DFT results

[r2SCAN] low-density amorphous InGaZnO4 (5.24 g/cm³), O atom (of a hydroxyl; neighbours Ga at 1.93 Å (which has 3 O), In at 2.09 Å (5 O), In at 2.62 Å (6 O); H at 1.012 Å; 1.01 Å from the defect) at interstitial H (charge -1; as a hydroxyl; nearest metals Ga at 2.5 Å, In at 2.6 Å, In at 2.8 Å, In at 2.8 Å and In at 3.1 Å) (remark: not checked against measurements; a learned potential made the glass; metals trap two of the electrons, and in HSE06 such forms are almost never as stable as charge +1; without the cell's charged background, about 0.2 eV higher per unit of positive charge; with the core hole its sign may differ): initial-state O 1s core-level binding energy shift relative to the O average in the defect-free film = 0.66 eV, initial-state contribution to the O 1s binding energy shift, referenced to the same atom with no defect present = 0.13 eV